Simulation summary

r2SCAN+rVV10 predicts that a C atom (bonded to 2 H, N and C; one of 4 alike) of intact adsorbed SiH2(NEt2)2 on bare (111)-oriented copper surface (coverage 0.67 per nm²) has a minimum bond distance r_min(C–H) of 1.09 Å, a max. C-H bond distance of 1.10 Å, an internuclear distance of the carbon-nitrogen bond of 1.46 Å, a carbon–carbon bond length of 1.52 Å and a Δz above the uppermost heavy atom of the adsorbate-free surface of 3.9 Å.